First-principles data

crystal & symmetry & case & method & remark & result & observed \\
\hline
rhombohedral Al5 Co2 Ir1 Ni2 & R3m, No. 160 & - & DFT (PBE) & - & mean density of states in a window of roughly ±0.4 eV centred on E$_F$ 0.502 states/eV per atom; near-E$_F$ spin polarization -9.40 %; largest atomic spin magnetic moment 0.642 μ_B & - \\
monoclinic Co3 Ta1 Ti2 & Cm, No. 8 & substitutional Nb on the Ta site (11-fold site), 25% Nb doping & DFT (r2SCAN) & - & mean density of states in a window of roughly ±0.4 eV centred on E$_F$ 0.892 states/eV per atom & - \\
S2 Se2 Sn1 Ti1 & - & sheet & DFT (PBEsol) & - & mean density of states in a window of roughly ±0.4 eV centred on E$_F$ 0.272 states/eV per atom & - \\
cubic palladium & Fm-3m, No. 225 & neutral interstitial O, simulation box of 27 atoms & DFT (PBEsol) & doubtful & mean density of states in a window of roughly ±0.4 eV centred on E$_F$ 1.546 states/eV per atom & - \\
hexagonal Ge1 Li1 Tl1 & P6$_3$mc, No. 186 & substitutional Sn on the Tl site, 25% Sn doping & SCAN & - & mean density of states in a window of roughly ±0.4 eV centred on E$_F$ 0.269 states/eV per atom & - \\
C15 YNi$_2$ & - & - & DFT (PBEsol) & - & mean density of states in a window of roughly ±0.4 eV centred on E$_F$ 0.660 states/eV per atom & - \\
tetragonal C1 N1 Zr2 & P4/mmm, No. 123 & substitutional B on the N site, substituted fraction x = 1/8 & DFT (PBEsol) & - & mean density of states in a window of roughly ±0.4 eV centred on E$_F$ 0.222 states/eV per atom & - \\
trigonal Sb2 Sr1 Zn2 & P-3m1, No. 164 & neutral interstitial H, simulation box of 30 atoms & DFT (PBEsol) & - & mean density of states in a window of roughly ±0.4 eV centred on E$_F$ 0.115 states/eV per atom & - \\
rhombohedral iron palladium & R-3m, No. 166 & substitutional Ag on the Pd site, 25% Ag doping & r2SCAN+rVV10 & - & mean density of states in a window of roughly ±0.4 eV centred on E$_F$ 0.772 states/eV per atom; near-E$_F$ spin polarization -66.12 %; total spin magnetic moment of the cell 13.1 μ_B; largest atomic spin magnetic moment 3.166 μ_B & - \\
tetragonal Ge1 Mo1 Si3 W1 & P4mm, No. 99 & - & DFT (PBE) & - & mean density of states in a window of roughly ±0.4 eV centred on E$_F$ 0.175 states/eV per atom & - \\
tetragonal Au2 Bi1 Ga1 Sn2 & P-4m2, No. 115 & - & RPBE+SOC & doubtful & mean density of states in a window of roughly ±0.4 eV centred on E$_F$ 0.509 states/eV per atom & - \\
orthorhombic As1 Nb2 P1 & Imm2, No. 44 & substitutional Se on the As site, 11.1% Se doping & DFT (PBEsol) & - & mean density of states in a window of roughly ±0.4 eV centred on E$_F$ 0.266 states/eV per atom & - \\
WMo3N4 & P-6m2 & C substituting for N (next to 3 Mo and 3 W), 1 in 16 & DFT (PBEsol) & - & mean density of states in a window of roughly ±0.4 eV centred on E$_F$ 0.371 states/eV per atom & - \\
trigonal Co1 Ni1 Pd1 Si6 & P3m1, No. 156 & substitutional Pt on the Ni site, substituted fraction x = 1/4 & DFT (PBEsol) & - & mean density of states in a window of roughly ±0.4 eV centred on E$_F$ 0.205 states/eV per atom & - \\
trigonal Si7 Sn1 & P3m1, No. 156 & substitutional As on the Sn site, substituted fraction x = 1/4 & DFT-LDA & - & mean density of states in a window of roughly ±0.4 eV centred on E$_F$ 0.133 states/eV per atom & - \\
CoNiTe2 & P-3m1 & - & DFT (r2SCAN) & - & mean density of states in a window of roughly ±0.4 eV centred on E$_F$ 0.677 states/eV per atom & - \\
orthorhombic Al4 Ta1 Ti1 & Amm2, No. 38 & - & DFT (r2SCAN) & - & mean density of states in a window of roughly ±0.4 eV centred on E$_F$ 0.393 states/eV per atom & - \\
tetragonal In1 N2 Y1 & P4/mmm, No. 123 & substitutional Zr on the In site, substituted fraction x = 1/8 & DFT-LDA & - & mean density of states in a window of roughly ±0.4 eV centred on E$_F$ 0.077 states/eV per atom & - \\
Ag3Cd3Sn2 & Pmm2 & - & DFT (PBEsol) & - & mean density of states in a window of roughly ±0.4 eV centred on E$_F$ 0.325 states/eV per atom; Voigt–Reuss–Hill shear modulus 11.95 GPa; VRH Young's modulus 33.84 GPa & - \\
trigonal As1 Ga2 In1 Sb2 & P3m1, No. 156 & substitutional Se on the As site, substituted fraction x = 1/4 & DFT-LDA & - & mean density of states in a window of roughly ±0.4 eV centred on E$_F$ 0.137 states/eV per atom & - \\
rhombohedral Cr2 N5 Ti3 & R-3m, No. 166 & substitutional C on the N site (next to 6 Ti), 6.67% C doping & DFT (r2SCAN) & not the ground state & mean density of states in a window of roughly ±0.4 eV centred on E$_F$ 0.266 states/eV per atom; near-E$_F$ spin polarization -14.67 %; total spin magnetic moment of the cell 15.37 μ_B; largest atomic spin magnetic moment 2.342 μ_B & - \\
ZrTi3N4 & Pm-3m & neutral Zr-on-Ti antisite, 32-atom cell & LAK & - & mean density of states in a window of roughly ±0.4 eV centred on E$_F$ 0.397 states/eV per atom & - \\
niccolite (nickel monoarsenide) & - & - & DFT (PBEsol) & - & mean density of states in a window of roughly ±0.4 eV centred on E$_F$ 0.611 states/eV per atom & - \\
bcc Fe & Im-3m & - & DFT-LDA & - & mean density of states in a window of roughly ±0.4 eV centred on E$_F$ 1.029 states/eV per atom; near-E$_F$ spin polarization 29.81 %; largest atomic spin magnetic moment 2.006 μ_B & ordered moment = 2.175 μB (α, for Fe, 300 K, spin moment) \\
trigonal Al2 C2 Nb1 Ti3 & P3m1, No. 156 & substitutional S on the C site (next to 3 Nb and 3 Ti), substituted fraction x = 1/8 & DFT-LDA & - & mean density of states in a window of roughly ±0.4 eV centred on E$_F$ 0.406 states/eV per atom & - \\
AlB2-type ZrB2 & P6/mmm & - & DFT-LDA & - & mean density of states in a window of roughly ±0.4 eV centred on E$_F$ 0.104 states/eV per atom & - \\
orthorhombic Mo2 Nb1 S8 W1 & Pmm2, No. 25 & neutral W interstitial, simulation box of 24 atoms & PBE+D3(BJ) & - & mean density of states in a window of roughly ±0.4 eV centred on E$_F$ 0.214 states/eV per atom & - \\
cubic indium metal & Im-3m, No. 229 & - & MS2 & doubtful & mean density of states in a window of roughly ±0.4 eV centred on E$_F$ 0.487 states/eV per atom & - \\
Pd3Pt2NiSi2Ge & Pm & - & DFT-LDA & - & mean density of states in a window of roughly ±0.4 eV centred on E$_F$ 0.255 states/eV per atom & - \\
hexagonal close-packed nickel & - & substitutional Pt, 6.25% Pt doping & LAK & - & mean density of states in a window of roughly ±0.4 eV centred on E$_F$ 1.058 states/eV per atom; near-E$_F$ spin polarization -76.05 %; total spin magnetic moment of the cell 11.68 μ_B; largest atomic spin magnetic moment 0.827 μ_B & - \\
hexagonal Bi1 Mn6 Sn1 & P-6m2, No. 187 & neutral vacancy on the Mn sublattice (10-fold site), simulation box of 24 atoms & DFT (r2SCAN) & - & mean density of states in a window of roughly ±0.4 eV centred on E$_F$ 0.850 states/eV per atom; near-E$_F$ spin polarization -21.33 %; total spin magnetic moment of the cell 54.69 μ_B; largest atomic spin magnetic moment 3.506 μ_B & - \\
hexagonal Hf1 S1 Te1 & P-6m2, No. 187 & - & PBE+D3(BJ) & - & mean density of states in a window of roughly ±0.4 eV centred on E$_F$ 0.563 states/eV per atom & - \\